First-principles data

potassium copper telluride (KCuTe) (P6₃/mmc) | DD-r2SCANH with spin-orbit coupling | calculated band gap: 1.8 eV
Y4SiTe3 (P2/c) | r²SCAN | volume: 29 Å³/atom
scandium indium oxide (Sc₃InO₆) (R3), (011̄2) facet | r²SCAN | surface energy: 1.4 J/m2
cesium gallium aluminum telluride (Cs₃Ga₂AlTe₆) (C2/c) | r2SCAN+rVV10 | bulk modulus: 14 GPa
thorium technetium gallium hydride (ThTcGaH₂) (P6₃/mmc) | r²SCAN | net moment: 0.0 μB/atom
Al₂CS (I4̄2d), (102) facet | r²SCAN | surface energy: 1.7 J/m2
gallium aluminum telluride (GaAlTe₂) (R3m) | r2SCAN+rVV10 | net moment: 0.0 μB/atom
NbSiP (C2/m) | r²SCAN | energy of formation: -0.4 eV/atom
calcium gallium oxide (CaGa₁₂O₁₉) (P6₃mc) | HSE06 | volume: 10 Å³/atom
intermetallic La₂RuPtAl₂ (Pmc2₁) | r²SCAN | net moment: 0.0 μB/atom
lithium aluminum carbide (LiAlC) (F4̄3m), H interstitial defect (Hᵢ) | r2SCAN, against HSE06's band edges | defect's donor level, below the conduction-band bottom: 0.07 eV | defect's acceptor level, above the valence-band top: 1.48 eV | defect's deepest level, from the nearer band edge: 0.07 eV | formation energy of interstitial H⁺ at the valence-band top: 0.61 eV
Rb₃₂AcTi₇O₃₁F (P1), (110) facet | r²SCAN | surface energy: 0.3 J/m2
lead mercury zirconium oxide (Pb₁₂HgZr₁₁O₃₆) (P1), (1̄11) facet | r²SCAN (remark: perhaps lowered by a distortion) | surface energy: 0.8 J/m2
CdZn2Sn3O9 (P3c1) | HSE06 | calculated band gap: 2.8 eV
LiBa4NiW2O12 (C2/m) | r2SCAN+U | shear modulus: 63 GPa | Young's modulus: 160 GPa
neodymium cobalt osmium silicide (NdCoOsSi₂) (I4̄m2) | r²SCAN | volume: 16 Å³/atom